- cubic perovskite NbRbO3: DFT (PBE) electron band mass 0.40 m_0
- tetragonal ordered Sn0.1Si0.4Ge0.5 (I-4), -0.5% strain applied along the [001] axis: GFN1-xTB (tight binding) electron band mass 0.32 m_0
- monoclinic ordered Cs0.5Rb1.5Se3 (Cm): revPBE electron band mass 0.50 m_0
- tetragonal LaOCl (P4/nmm), +4.5% biaxial strain parallel to (100), zero out-of-plane strain: DFT (PBE) electron band mass 1.32 m_0
- brownmillerite In2Sr2O5 (Ima2), +1.6% strain applied along the [100] axis: DFT (PBEsol) electron band mass 0.29 m_0
- Pb3HfZrTiO9 (P3m1), +2% biaxial strain in the (0001) plane, other dimensions held: GLLB-SC electron band mass 0.69 m_0
- tetragonal VK3O4 (I-42m): DFT (r2SCAN) (remark: doubtful) electron band mass 0.90 m_0
- tetragonal ordered Rb0.5K0.5Br0.5I0.5 (P4/mmm), ε_biax = +3.6% in the (001) plane: DFT (r2SCAN) electron band mass 0.39 m_0
- monoclinic ZnSiN2 (P21/c), ε_biax = -1.5% in the (001) plane: DFT (PBE) electron band mass 0.32 m_0
- B1 TlCl: PBE+SOC electron band mass 0.38 m_0; vs experiment: TlCl (Pm-3m): electron mass 0.56 m_e (polaron mass, cyclotron resonance)
- O3-CoNaO2 (R-3m): TPSS (remark: doubtful) electron band mass 1.10 m_0
- orthorhombic ordered SrZr0.25Ti0.75O3 (Pmmm), at a pressure of 2 GPa: DFT (PBEsol) electron band mass 0.59 m_0
- 3C-SiC (F-43m), +1.2% strain applied along the [001] axis: WC electron band mass 0.29 m_0; vs experiment: unstrained SiC (3C, F-43m): electron mass 0.32 m_e (conductivity)
- cubic ZrPbSr2O6 (Fm-3m), at a pressure of 7.5 GPa: DFT (PBEsol) electron band mass 0.38 m_0
- orthorhombic SnMgSiO5 (Amm2), under uniaxial strain of +2.4% in the [001] direction, other dimensions fixed: DFT (PBE) electron band mass 0.32 m_0
- Ga6TeSe2S3, 2D form, uniaxially strained by +1.6% along a shortest lattice vector, transverse dimensions unchanged: DFT (PBEsol) electron band mass 0.18 m_0